Simulation summary

Q: What does r²SCAN+rVV10 give for C₈H₁₂CdN₆O₄S₂ (No. 14)?
A: The hull distance is 216 meV/atom, the cohesive energy is 4.48 eV per atom and the volumetric mass density is 1.88 g/cm^3.

Q: What does r²SCAN+rVV10 give for Cr₂TiTe₄ (No. 12)?
A: The number of electrons in occupied 3d states per Cr atom is 4.9, the centre of gravity of the occupied Cr 3d states with respect to the Fermi energy is -2.41 eV, the number of electrons in occupied 3d states per Ti atom is 2.9, the centre of gravity of the occupied Ti 3d states with respect to the Fermi energy is -1.87 eV, the number of electrons in occupied 5s states per Te atom is 1.8 and the centre of gravity of the occupied Te 5s states with respect to the Fermi energy is -11.69 eV.